First-principles data

According to rev-vdW-DF2, CoFe3 (P2/m) has a formation energy of 0.00 eV per atom. According to DFT-r2SCAN, Y2Ba2S5 (Ima2) (remark: doubtful: it includes the strain energy of another functional's geometry) has a formation energy of -2.38 eV per atom. According to DFT-PBEsol, InNaSe2 (I-42d) has a formation energy of -0.77 eV per atom. According to r2SCAN+D3(BJ)-ATM, Al2Sc3Y3N8 (R3m) has a formation energy of -1.82 eV per atom. According to DFT-PBEsol, thallium lead triiodide (Cmcm) has a formation energy of -0.79 eV per atom. At the DFT-PBEsol level, Pd2Nb3 (I4/mmm) shows a formation energy of -0.28 eV per atom. According to optB88-vdW, CuAu3La4 (Pmm2) (remark: doubtful: it includes the strain energy of another functional's geometry) has a formation energy of -0.66 eV per atom. According to r2SCAN+D3(BJ), AlGeTe3 (P-31m) has a formation energy of -0.29 eV per atom. At the DFT (LDA) level, C8H7SbO2 (P2_1) (remark: doubtful: it includes the strain energy of another functional's geometry) shows a formation energy of -0.07 eV per atom. According to DFT-r2SCAN, pentacopper silicide (Amm2) has a formation energy of 0.00 eV per atom. At the DFT-PBEsol level, PdSiTe (Pca2_1) shows a formation energy of -0.36 eV per atom. At the mBEEF level, Pb4SnS3Te2 (R3m) (remark: doubtful: it includes the strain energy of another functional's geometry) shows a formation energy of -0.43 eV per atom. At the r2SCAN+rVV10 level, InCr2NbB4 (Pmmm) shows a formation energy of -0.33 eV per atom. At the DFT-r2SCAN level, Pt3Co4Mn3 (P3m1) (remark: doubtful: it includes the strain energy of another functional's geometry) shows a formation energy of 0.15 eV per atom. According to DFT-r2SCAN, CuTiSc (Cmmm) (remark: doubtful) has a formation energy of -0.03 eV per atom. At the DFT-PBEsol level, Li8Se3SO16 (P2) shows a formation energy of -1.55 eV per atom. According to DFT-r2SCAN, MgAg2SiS2Se2 (C2) has a formation energy of -0.68 eV per atom. According to DFT-r2SCAN, MgTi3 (Pm-3m) has a formation energy of 0.17 eV per atom. According to DFT-PBEsol, PbNiCl6 (R-3) has a formation energy of -0.66 eV per atom. At the rVV10 level, Cu2Fe5Cr (I4/mmm) (remark: doubtful) shows a formation energy of 0.13 eV per atom. At the DFT (LDA) level, Y5N (R-3m) (remark: doubtful: it includes the strain energy of another functional's geometry) shows a formation energy of -0.64 eV per atom. According to WC, FeRhNi2 (P4/mmm) (remark: doubtful: it includes the strain energy of another functional's geometry) has a formation energy of -0.05 eV per atom. According to RPA@r2SCAN, Ru3Nb (I4/mmm) has a formation energy of -0.08 eV per atom. According to DFT-PBEsol, RuSr2LiO6 (I4/m) (remark: doubtful) has a formation energy of -1.98 eV per atom. According to AM05, AlFeCo7Ta3 (P3m1) (remark: doubtful: it includes the strain energy of another functional's geometry) has a formation energy of -0.24 eV per atom. According to DFT-r2SCAN, PdZnLa4N4 (Cmmm) has a formation energy of -1.28 eV per atom. According to PET-OMat-S (machine-learned potential), Co3ScB2 (P6/mmm) has a formation energy of -0.54 eV per atom. According to DFT (LDA), Cd3AlGa2Bi3Te3 (Cm) (Cm order with 56% unlike pairs) (remark: doubtful: it includes the strain energy of another functional's geometry) has a formation energy of -0.16 eV per atom. According to DFT-HSE06, Pb3Sr4O10 (I4/mmm) has a formation energy of -1.80 eV per atom. According to rVV10, C8O4Se2 (Pca2_1) has a formation energy of -0.10 eV per atom. At the revTPSS level, Ti4CN3 (Cmmm) (remark: doubtful: it includes the strain energy of another functional's geometry) shows a formation energy of -1.65 eV per atom. At the MACE-MPA-0 (machine-learned potential) level, NiCu2Pt5 (R-3m) shows a formation energy of -0.01 eV per atom.